* TiSnS3Se, neutral Se vacancy (next to 2 Sn and 1 Ti) in a sheet, 36-atom cell: DFT-LDA computed HOMO-LUMO energy gap ΔE_HL 0.000 eV
* Cr2GaSe4 (Fd-3m): DFT (PBEsol) unit-cell edge length a 10.53 Å
* CdCrF6 (R-3), neutral Cr-on-Cd antisite, 32-atom cell: r2SCAN+rVV10 total magnetization of the cell 12 μ_B, maximum site-projected spin moment 2.582 μ_B
* Rb₂MnCu₂Te₄ (#12): HSE06 hybrid DFT net magnetization 0.4 μ_B/atom
* NiB₄ (#166), N incorporated on the B sublattice (7-fold site), substitution level 1/52: HSE06 hybrid DFT substitutional energy 1.6 eV
* Au₃GaSn (#11): MACE-MPA-0 (machine-learned potential) (remark: without LO-TO splitting) ω_max(Γ) 143 1/cm
* MgMnBi₂S₄Cl₂ (#12): PET-OMat-S (machine-learned potential) (remark: not the ground state) bulk modulus K 34 GPa
* ZrV₄W (#216), neutral W vacancy, 24-atom simulation cell: r2SCAN meta-GGA density of states N(E) averaged over approximately E_F ± 0.4 eV 1.188 states/eV per atom
* FeCoB2 (Amm2), Mn substituting for Fe, 1 in 6: r2SCAN meta-GGA density of states N(E) averaged over approximately E_F ± 0.4 eV 0.536 states/eV per atom, electron spin polarization in an energy window around E_F -21.33 %, total magnetization of the cell 8.883 μ_B, maximum site-projected spin moment 2.478 μ_B
* Sr₂Zr₂Sb₂OF₂ (#139), neutral Sr vacancy, 36-atom simulation cell: HSE06 hybrid DFT density of states N(E) averaged over approximately E_F ± 0.4 eV 0.234 states/eV per atom
* Cs₂CdAsH (#11): PET-OMat-S (machine-learned potential) V/N 36 Å³ per atom
* V₂Sn₂S₅Se₃ (#8), two-dimensional (2D) nanosheet, 2-layer: r2SCAN+D3(BJ) net magnetization 0.2 μ_B/atom
* TaMnGe (P-62m), (10-10) surface, 16.7 Å film: MACE-MPA-0 (machine-learned potential) surface energy γ 2.0 J/m2
* stannite CuZn₂InS₄: vdW-DF3-opt1 E_form -0.7 eV per atom
* TaMoS₂Se₂, I incorporated on the S sublattice (next to 2 Mo and 1 Ta) in a sheet, substitution level 1/12: DFT (PBEsol) (remark: doubtful) work function Φ 5.5 eV
* scheelite-type SrMoO4 (I41/a), Mg substituting for Mo, 1 in 4: PBEsol+U total magnetization of the cell 4 μ_B, maximum site-projected spin moment 0.821 μ_B
* YAgS₂ (#10), (100) facet, 13.0 Å thick: N12 ionisation energy 4.8 eV
* Pd₇Cu₄Ga (#164), Rh incorporated on the Pd sublattice (next to 6 Cu and 8 Pd), substitution level 1/21: DFT (PBEsol) (remark: doubtful: the average over energy may be far from the value at the Fermi level itself, and can even change the other way) density of states N(E) averaged over approximately E_F ± 0.4 eV 0.765 states/eV per atom
* CaBiS₂Br (#12), (110) facet, 7.7 Å thick: vdW-DF3-opt2 (remark: doubtful: it includes the strain energy of another functional's geometry) surface energy γ 0.5 J/m2
* Li₂CaBr₄ (#12): DFT (PBEsol) V/N 28 Å³ per atom
* Mn₂ZnGa (#225), (110) facet, 4.1 Å thick: r2SCAN meta-GGA mean nearest-neighbour (NN) spacing 2.654 Å, vertical distance between the film's topmost and bottommost nuclei 2.574 Å, minimum interatomic distance 2.654 Å
* PtHg, thin film exposing the (110) face, approximately 8 Å thick, with Cd on the outermost Hg sites: DFT (PBEsol) work function Φ 4.6 eV
* HfZr4C4 (I4/m): optPBE-vdW density of states N(E) averaged over approximately E_F ± 0.2 eV 0.268 states/eV per atom
* AgPd₂AuO₄ (#10), N incorporated on the O sublattice (3-fold site), substitution level 1/12: vdW-DF-C09 (remark: doubtful: it includes the strain energy of another functional's geometry) substitutional energy 2.4 eV
* Sc₂MnFeCGe₂ (#8), (010) facet, 3.7 Å thick: BLYP net magnetization 0.5 μ_B/atom
* Li2PdZnO4 (P2/m): DFT (PBEsol) mass density 5.570 g/cm3, mean nearest-neighbour (NN) spacing 2.052 Å, unit-cell edge length a 5.081 Å, b-axis lattice constant 2.985 Å, c-axis length 5.224 Å, interaxial angle β in the conventional cell 110.0 °
* Ca₂Cu₃, thin film exposing the (101̄0) face, thickness t ≈ 11 Å: DFT (PBEsol) work function Φ 3.2 eV
* In3GaP2As2 (P-4m2), Pb substituting for In (site 3 of 3), 1 in 12: HSE06 hybrid DFT computed max. energy gap near E_F 0.380 eV, computed HOMO-LUMO energy gap ΔE_HL 0.000 eV
* PdAuAg (#5), (100) facet, 6.9 Å thick: DFT (PBEsol) surface energy γ 1.3 J/m2
* Mg3Zn5S5Se3 (Pm), Cu substituting for Zn (site 4 of 5), 1 in 10: r2SCAN meta-GGA (remark: doubtful: the moment doesn't fit the electron count, so bands are partly filled on this k-mesh) total magnetization of the cell 0.778 μ_B, maximum site-projected spin moment 0.282 μ_B
* CuHgF₅ (#2), neutral Hg vacancy, 28-atom simulation cell: PBEsol+DMFT largest local d moment surviving at long times in the paramagnet 1.747 μ_B, largest unscreened (instantaneous) d-shell local moment 1.819 μ_B
* half-Heusler MgNiSb (#216), In incorporated on the Mg sublattice, substitution level 1/8: optB88-vdW substitutional energy 0.8 eV